Computed values

GaAl2As3 (P3m1), +3.6% biaxial strain in the (0001) plane, other dimensions held
functional: r2SCAN+D3(BJ)
hole mass (harmonic mean over directions): 0.192 m_e

tetragonal Cd2SiTe4 (I-42m)
functional: AM05
remark: doubtful
hole mass (harmonic mean over directions): 0.539 m_e

monoclinic SrPb2SnTe3S (Pm), [100] axis strained uniaxially by -1%
functional: PBEsol
remark: doubtful
hole mass (harmonic mean over directions): 0.119 m_e

rhombohedral Cd2AlIn3S8 (R-3m)
functional: PBEsol
hole mass (harmonic mean over directions): 1.235 m_e
shear modulus (Hill average): 25.77 GPa
Young's modulus (Hill average): 69.39 GPa
elastic constant C11: 121.2 GPa
elastic constant C12: 58.97 GPa

Cs2AgRhF6 (Fm-3m)
functional: WC
remark: doubtful
hole mass (harmonic mean over directions): 6.223 m_e

InSiTe3, sheet, -1.5% biaxial strain in its plane
functional: HSEsol
remark: doubtful
hole mass (harmonic mean over directions): 0.304 m_e

trigonal Hf3Br2Cl4 (P3m1)
functional: LDA
hole mass (harmonic mean over directions): 0.554 m_e

ZnSe (R3m), +1% biaxial strain in the (0001) plane
functional: r2SCAN
hole mass (harmonic mean over directions): 0.327 m_e
energy relative to the unstrained cell: 1.750 meV/atom
mean in-plane stress, positive in tension: 1.301 GPa
expt.: unstrained ZnSe (zincblende, F-43m): hole mass = 0.6 m_e

rhombohedral Pb2SeBr2 (R-3m), [1-100] axis strained uniaxially by -2.4%
functional: LDA
hole mass (harmonic mean over directions): 0.490 m_e

orthorhombic BaSr3Ti4O12 (Amm2), fixed BaSr3Zr4O12 cell
functional: PBEsol
remark: doubtful
hole mass (harmonic mean over directions): 1.343 m_e

monoclinic lithium metaarsenite (P2_1/m)
functional: r2SCAN+D3(BJ)
remark: doubtful
hole mass (harmonic mean over directions): 1.769 m_e

orthorhombic CsLuCdTe3 (Cmcm)
functional: PBEsol
hole mass (harmonic mean over directions): 0.313 m_e